- O2PbV in R-3m, No. 166, +2% uniaxial strain along [1-100]: CHGNet 0.3.0 (machine-learned potential) (remark: without LO-TO splitting) maximum zone-center phonon frequency (no LO-TO splitting) 498 cm^-1